Calculated properties

Calculations on the aqueous cleavage of the Ti-N bond of Ti(OH)3-NHTi(OH)3 (a cluster model of the oxidised surface of a nitride of Ti) by oxalic acid (3 further explicit waters, etchant at 1 mol/L, a path on which the metal first binds the new group) with LC-ωPBE-D3(BJ)/SMD//B3LYP-D4 (remark: this method missed its lab check; includes the metal's uptake of water; the metal may hold too few waters; forms with a further bridge, which can be much lower, were left out) yield a G_rel of the product complex (25 °C, reference: infinitely separated reactants) of -158.4 kJ mol⁻¹. Calculations on the reaction SiF₃-SiH₂OH + F⁻ (Si-Si cleavage, aqueous, Si cluster model) (with 3 extra explicit water molecules and 1 M etchant, via an associative route) with PBE0-D3(BJ)/SMD//B3LYP-D4 (remark: this method missed its lab check) yield a G_rel of the product complex (25 °C, reference: infinitely separated reactants) of -135.1 kJ mol⁻¹. Calculations on HF₂⁻-mediated Hf–O bond scission in the HfO₂ model cluster Hf(OH)F₂-OHf(OH)₃ in water (with 3 extra explicit water molecules and 1 M etchant, route where the new group first attaches to the metal) with ωB97M-V/SMD//B3LYP-D4 (remark: this method missed its lab check; includes the metal's uptake of water; the metal may hold too few waters; forms with a further bridge, which can be much lower, were left out) yield a G_rel of the product complex (25 °C, reference: infinitely separated reactants) of -187.0 kJ mol⁻¹. With ωB97M-V/SMD//B3LYP-D4, we obtain for Si(GeH₃)(OH)₂–GeH₃ + H2O (aqueous Si–Ge cleavage, SiGe cluster model) (extra explicit H2O: 2, medium: pure water, mechanism: associative) (remark: this method missed its lab check) a G_rel of the product complex (25 °C, reference: infinitely separated reactants) of -80.9 kJ mol⁻¹. Calculations on the aqueous-phase H₃PO₄ attack that cleaves the Y–O bond of the Y-silicate model cluster Y(OH)₂(H₂O)-OSi(OH)₃ (with 3 extra explicit water molecules and 1 M etchant, route where the new group first attaches to the metal) with ωB97M-V/C-PCM//B3LYP-D4 (remark: this method missed its lab check; includes the metal's uptake of water; the metal may hold too few waters; forms with a further bridge, which can be much lower, were left out) yield a G_rel of the product complex (25 °C, reference: infinitely separated reactants) of -137.1 kJ mol⁻¹. Calculations on the Si-O bond-breaking step in wet etching of low-k SiCOH (modeled by the Si(CH₃)F₂-OSiH₃ cluster) by HF in water (with 3 extra explicit water molecules and 1 M etchant, via an associative route) with DLPNO-CCSD(T)/CBS//B3LYP-D4 plus ωB97M-V/SMD solvation (remark: this method missed its lab check) yield a G_rel of the product complex (25 °C, reference: infinitely separated reactants) of 32.8 kJ mol⁻¹. With PBE0-D3(BJ)/SMD//B3LYP-D4, we obtain for the reaction of HCl with Y(OH)₂(H₂O)–OY(OH)₂(H₂O) (model compound for Y₂O₃) that cleaves the Y–O linkage in aqueous solution (route starting with metal binding of the new group, in 1 M pre-associated etchant with 3 extra explicit solvent waters) (remark: this method missed its lab check; includes the metal's uptake of water; the metal may hold too few waters; forms with a further bridge, which can be much lower, were left out) a G_rel of the product complex (25 °C, reference: infinitely separated reactants) of -96.2 kJ mol⁻¹. Calculations on HF₂⁻-mediated Si–N bond breaking in the Si(OH)₃-NHSiH₃ cluster model of silicon nitride in water (no extra explicit waters, [etchant] = 1 mol/L, by an associative mechanism) with LC-ωPBE-D3(BJ)/SMD//B3LYP-D4 (remark: this method missed its lab check; with so few waters the separated reactants lie too high, so the etchant seems too reactive) yield a G_rel of the product complex (25 °C, reference: infinitely separated reactants) of -33.7 kJ mol⁻¹. Calculations on the aqueous cleavage of the Ga-Sb bond of GaCl2(H2O)-SbH2 (a cluster model of GaSb) by H3PO4 (3 further explicit waters, etchant at 1 mol/L, a path on which the metal first binds the new group) with r²SCAN-D4/SMD//B3LYP-D4 (remark: this method missed its lab check; includes the metal's uptake of water; the metal may hold too few waters) yield a G_rel of the product complex (25 °C, reference: infinitely separated reactants) of 0.4 kJ mol⁻¹. Calculations on the etch reaction of SiF₃-SiH₃ with NH₄⁺/F⁻ (silicon cluster model, Si-Si bond breaking, aqueous) (microsolvated by 3 additional H2O, c(preassociated etchant) = 1 mol/L, associative path) with r²SCAN-D4/SMD//B3LYP-D4 (remark: this method missed its lab check) yield a G_rel of the product complex (25 °C, reference: infinitely separated reactants) of -127.4 kJ mol⁻¹. With LC-ωPBE-D3(BJ)/SMD//B3LYP-D4, we obtain for the aqueous cleavage of the Zr-O bond of Zr(OH)3-OZr(OH)3 (a cluster model of ZrO2) by HF2⁻ (3 further explicit waters, etchant at 1 mol/L, a path on which the metal first binds the new group) (remark: this method missed its lab check; includes the metal's uptake of water; the metal may hold too few waters; forms with a further bridge, which can be much lower, were left out) a G_rel of the product complex (25 °C, reference: infinitely separated reactants) of -130.4 kJ mol⁻¹. Calculations on the aqueous cleavage of the Al-O bond of Al(OH)2(H2O)-OSi(OH)3 (a cluster model of a silicate of Al) by oxalic acid (with 3 extra explicit water molecules and 1 M etchant, route where the new group first attaches to the metal) with PBE0-D3(BJ)/SMD//B3LYP-D4 (remark: this method missed its lab check; includes the metal's uptake of water; the metal may hold too few waters; forms with a further bridge, which can be much lower, were left out) yield a G_rel of the product complex (25 °C, reference: infinitely separated reactants) of -64.5 kJ mol⁻¹. With ωB97M-V/C-PCM//B3LYP-D4, we obtain for HF₂⁻-mediated Si–Ge bond scission in the SiGe model cluster SiH₂(GeH₃)-GeH₃ in water (with 4 extra explicit water molecules and 1 M etchant, via an associative route) (remark: this method missed its lab check) a G_rel of the product complex (25 °C, reference: infinitely separated reactants) of -43.8 kJ mol⁻¹. With ωB97M-V/SMD//B3LYP-D4, we obtain for the rupture of the Ga–O linkage in [Ga(OH)₃-OSi(OH)₃]⁻, a cluster model of gallium silicate, on reaction with HF₂⁻ under aqueous conditions (with 3 extra explicit water molecules and 1 M etchant, route where the new group first attaches to the metal) (remark: this method missed its lab check; continuum solvation is poor at so high a charge; includes the metal's uptake of water; the metal may hold too few waters; forms with a further bridge, which can be much lower, were left out) a G_rel of the product complex (25 °C, reference: infinitely separated reactants) of -2.0 kJ mol⁻¹.